DFT results

We ran PET-OMAD-S (machine-learned potential) on BiIn4S3 (I4/mmm, No. 139) (under an applied pressure of 3 GPa) and found that its V/N is 22.8 Å3/atom.
When dry ice (carbon dioxide) is calculated with r2SCAN+D3(BJ), the electron band mass is 0.70 mₑ.
We ran HSE06+D3(BJ) on C18H18Cl2N2O2 (P-1) (-3% biaxial strain in the (010) plane, other dimensions held) and found that its calculated lowest direct bandgap is 3.775 eV and its reciprocal of the direction-averaged inverse hole effective mass is 2.482 mₑ.
When NiCo2SiO4 (Fmm2, No. 42) is calculated with HSE06, the net spin moment is 0.75 Bohr magnetons per atom.